DFT results

formula, symmetry, case, functional, remark, result, experimental value
SnCu2Zr, #194, "(10-10) facet, d_slab = 3.7 Å", DFT-HSE06, -, work function 3.72 eV, -
Zn3Au4Y, #166, -, DFT-HSE06, -, calculated band gap 0.00 eV, -
Nb6CN5, #187, "Sn_Nb (site 1 of 3), site fraction 1/24", DFT-r2SCAN, -, lattice constant a 2.976 Å; lattice constant c 17.31 Å; mean distance from the doped site to its 6 nearest neighbours 2.390 Å; change in volume per atom 0.945 %, -
Nb3C2, P4/mbm, -, DFT-HSE06, -, bulk modulus 287 GPa, -
AuSrAs, #194, "neutral Cu_i, 24-atom host supercell", DFT-HSE06, -, calculated gap between filled and empty levels 0.000 eV, -
RuCuO4, Pnc2, "neutral Cu-on-Ru antisite, 24-atom cell, from the pure elements", DFT-HSE06, doubtful: it includes the strain energy of another functional's geometry, formation energy 4.69 eV, -
Ta3CN2, #187, "O_C, site fraction 1/8", OFR2, -, density of states within about 0.4 eV of the Fermi level 0.338 states/eV per atom, -
Ca3Zn, Pnma, "(010) surface, 9.9 Å film", DFT-PBEsol, -, work function 2.68 eV, -
Pt6Y2P, #166, "(0001) facet, d_slab = 22.7 Å", DFT-r2SCAN, -, work function 4.69 eV, -
AlTaTi6C4, #187, "neutral Ti_Ta, pure-element reservoirs, 48-atom supercell", vdW-DF-C09, doubtful: it includes the strain energy of another functional's geometry, formation energy -0.10 eV, -
Mg2SrP2O8, #147, -, DFT-PBEsol, -, electron effective mass 0.50 electron masses, -
Ta3Cu2, I4/mmm, "neutral Cu vacancy, 25-atom cell", DFT-PBEsol, -, density of states within about 0.4 eV of the Fermi level 0.588 states/eV per atom, -
Nb3TiC2As2, #156, "(11-20) facet, d_slab = 6.5 Å", r2SCAN+rVV10, -, calculated band gap 0.00 eV, -
Pt3TiSi6, #156, -, DFT-PBEsol, -, lowest optical phonon at the zone centre (negative if imaginary) 33.59 cm⁻¹, -
PdPtSc2, #225, "(110) facet, d_slab = 9.2 Å", r2SCAN+SOC, -, work function 3.65 eV, -
Al3Ga2PdMg3, #189, "(10-10) facet, d_slab = 11.9 Å", rev-vdW-DF2, -, density of states within about 0.2 eV of the Fermi level 0.357 states/eV per atom, -
Al4Ni3Ru, #123, "(110) facet, d_slab = 10.4 Å", HISS, -, calculated band gap 0.00 eV, -
X1-La2SiO5, -, "Y_La (8-fold site), site fraction 1/8", DFT-PBEsol, -, calculated widest gap near the Fermi level 4.528 eV; calculated gap between filled and empty levels 4.528 eV, "La2SiO5 (P21/c): optical gap 4.94 eV (undoped, indirect Tauc plot, diffuse reflectance)"
ZnTa, #129, -, DFT-PBEsol, -, volume 16.3 Å³ per atom, -
VO3, #12, -, rVV10, -, lattice constant a 11.78 Å; lattice constant b 3.619 Å; lattice constant c 10.50 Å, -
Ga4CuRh3La2, #115, -, DFT-PBEsol, -, bulk modulus 119 GPa, -
PtTe, #166, "Mo_Pt, site fraction 1/14", rVV10, -, density of states within about 0.4 eV of the Fermi level 0.525 states/eV per atom, -
Pd5Ag, C2/m, -, DFT-PBEsol, -, density of states within about 0.4 eV of the Fermi level 1.473 states/eV per atom; shear modulus (Hill average) 52.16 GPa; Young's modulus (Hill average) 143.2 GPa; Poisson's ratio (Hill average) 0.373; longitudinal speed of sound in a polycrystal 4.647 km/s; transverse speed of sound in a polycrystal 2.092 km/s, -
CaYCu2Ga4, Amm2, "(110) surface, 8.9 Å film", DFT (LDA), doubtful, density of states within about 0.2 eV of the Fermi level 0.408 states/eV per atom, -